compound & space group & method & result \\
\hline
HfN4Y3 & Cmmm, No. 65 & PBEsol + SOC & plasma frequency 4.9 eV; square root of the mean-square Fermi velocity 0.91 ×10⁶ m/s; sum of the spin-up and spin-down DOS at the Fermi energy 0.15 per eV per atom; λ 0.32; transport electron-phonon coupling constant 0.38; energy below which phonons contribute 50% of the transport coupling constant λ_tr 46 meV \\
antiperovskite CInTi3 & Pm-3m, No. 221 & r2SCAN & plasma frequency 2.9 eV; square root of the mean-square Fermi velocity 0.28 ×10⁶ m/s; electron–phonon coupling-weighted log-average phonon energy ħω_log 22 meV; Allen–Dynes root-mean-square phonon frequency ω_2 29 meV; Eliashberg function moment 2∫ω α²F(ω) dω 240 meV²; phonon energy ħω where cumulative λ(ω) reaches λ/2 24 meV \\
Hf2SnC MAX phase & P63/mmc & PBEsol + SOC & plasma frequency 4.9 eV; square root of the mean-square Fermi velocity 0.64 ×10⁶ m/s; electron–phonon coupling-weighted log-average phonon energy ħω_log 18 meV; Allen–Dynes root-mean-square phonon frequency ω_2 30 meV; Eliashberg function moment 2∫ω α²F(ω) dω 300 meV²; phonon energy ħω where cumulative λ(ω) reaches λ/2 17 meV \\
InNSc2 & P6_3/mmc, No. 194 & r2SCAN & ħω_p,a 5.1 eV; plasma frequency ω_p along c 2.2 eV \\
PrRh3B2 & P6/mmm & r2SCAN & ħω_p,a 3.2 eV; plasma frequency ω_p along c 7.3 eV \\
AlIr2Zn & P4/mmm, No. 123 & PBEsol + SOC & ħω_p,a 6.4 eV; plasma frequency ω_p along c 5.8 eV \\
Al2AuBa & Cmcm, No. 63 & r2SCAN & plasma frequency 4.1 eV; square root of the mean-square Fermi velocity 0.62 ×10⁶ m/s; sum of the spin-up and spin-down DOS at the Fermi energy 0.42 per eV per atom; λ 0.40; transport electron-phonon coupling constant 0.39; energy below which phonons contribute 50% of the transport coupling constant λ_tr 17 meV \\
B2 RuSc & - & r2SCAN & plasma frequency 7.6 eV; square root of the mean-square Fermi velocity 0.71 ×10⁶ m/s; sum of the spin-up and spin-down DOS at the Fermi energy 0.71 per eV per atom; λ 0.36; transport electron-phonon coupling constant 0.33; energy below which phonons contribute 50% of the transport coupling constant λ_tr 17 meV \\